magnesium monoxide, (F(O) + N(O)) complex, charge +1, spin 1/2, about C2 symmetry, nucleus: O with 6 Mg at 2.08 to 2.15 Å, 2.92 Å from the atom with the most spin, mean of 2 alike | r2SCAN on HSE06 geometries | quadrupole coupling eQVzz/h of ¹⁷O -0.43 MHz | net spin on the atom (in its Voronoi cell) 0.034 electrons
aluminium nitride, Auᵢ, direction-averaged, defect charge +1, carrier-phonon scattering not included | r2SCAN + T-matrix and Boltzmann transport (remark: this method missed its lab check on dopants that give free carriers; the defect's scattering is probably a little low; rough, as it's largely extrapolated to long waves; rough, as an atom is too loosely held to be harmonic) | lattice thermal conductivity at 300 K (1e21 defects/cm³) 17.6 W/(m K)
Cu incorporated on an interfacial Ni lattice site in a commensurate NiAl(110)/Ru(0001) heterostructure, most open Ni site substituted, 1 solute/0.93 nm², supercell of 8:15 surface cells, relative rotation 30°, strain in Ru -0.2% and -2.2% | r²SCAN (remark: not checked against measurements; an idealized interface, with no sites tried inside the Ru) | segregation energy from a substitutional site in bulk NiAl (negative if bound) -0.36 eV
e⁻ + AsH₂(hmds) → AsH₂⁻ + hmds (gas-phase DEA), hmds: bis(trimethylsilyl)amido | ωB97M-V//ωB97X-D3(BJ) (remark: not checked against measurements) | thermochemical threshold energy at 0 K 1.72 eV